| formula | space group | system | method | remark | result |
|---|---|---|---|---|---|
| rocksalt YN | #225 | shear strain of +1.12% between the [001] and [110] directions | DFT (r2SCAN) | - | E_strained − E_unstrained 0.755 meV per atom; shear stress τ 1.474 GPa |
| rhombohedral ZrNiO3 | #148 | - | rigid-ion Morse (force field) | - | compression modulus 162 GPa |
| trigonal Zn8S5Se2Te | #156 | (0001) biaxial strain, ε = -1.5% | Stillinger-Weber (force field) | - | E_strained − E_unstrained 5.242 meV per atom; avg. in-plane stress (+ = tension) -2.543 GPa |
| ZnGa2Po4 | Fmm2 | - | hybrid DFT (HSE06) | - | theoretical band-gap energy 0.3 eV |
| monoclinic AlSnGaNi2 | #11 | - | r²SCAN+rVV10 | - | density of electronic states g(E) within roughly 0.4 eV on either side of the Fermi level 0.230 states/eV per atom; energy relative to the P2/m ordering 6.086 meV per atom |
| monoclinic CrRbI3 | #12 | magnetic moments reversed on every other (001) plane | DFT (PBEsol) | - | crystallographic density D_x 4.768 g cm⁻³; nearest-neighbor distance averaged over all atoms 2.934 Å |
| Y2FeC2 | C2/m | spins ferromagnetic | DFT (PBEsol) | - | formation energy per atom -0.3 eV/atom |
| tetragonal SnNa2MgSe4 | #82 | - | DFT (r2SCAN) | - | volume per atom 29 Å³ per atom |
| triclinic C14H18Br2At2N2 | #2 | - | r²SCAN+rVV10 | doubtful | average electron effective mass 4.68 m_0 |
| trigonal Zn4Pb4Se7Te | #156 | at the lattice parameters of Cd4Zn4Se7Te | DFT (PBEsol) | - | theoretical band-gap energy 0.0 eV |
| triclinic Te2O3F2 | #2 | [100] axis strained uniaxially by +3.6% | rev-vdW-DF2 | - | lowest photon energy hν with α ≥ 10 μm⁻¹ 3.525 eV; R at 589 nm 16.55 %; refractive index n (λ = 589 nm) 2.372; Im(ñ) at 589 nm 0.000; refractive index n (λ = 193 nm) 2.091; Im(ñ) at 193 nm 1.413 |
| monoclinic Ni4Fe3Nb2 | #12 | - | SevenNet-l3i5 (machine-learned potential) | - | volume per atom 13 Å³ per atom |
| hexagonal CuCN | #183 | (11-20) biaxial strain, ε = +2.4% | DFT (r2SCAN) | doubtful | E_strained − E_unstrained 16.62 meV per atom |
| orthorhombic SnBaO2 | #59 | - | r²SCAN+rVV10 | - | formation energy per atom -2.2 eV/atom |
| orthorhombic Ga4CuMnSc2 | #38 | - | DFT (r2SCAN) | - | net magnetic moment μ 0.4 μB/atom |
| monoclinic Sr2TeSeV4O16 | #12 | - | DFT (PBEsol) | doubtful | direction-averaged hole mass m_h (harmonic mean) 2.928 m_0 |